Calculated properties

When an interfacial In dangling bond backed by two As and one O, with F added, in Al<sub>2</sub>O<sub>3</sub> on In-terminated InAs(001) (site in InAs, distance to interface 2 = 0.5 Å, lower (001) face terminated by cations, next to Al<sub>2</sub>O<sub>3</sub>) is calculated with HISS (remark: one site in one model; shallow levels aren't counted; a lower structure may be missing; the passivant also bonds to other atoms; includes a wider rearrangement of the stack), the stable charge state q for E<sub>F</sub> anywhere in the InAs band gap is 0.00 e.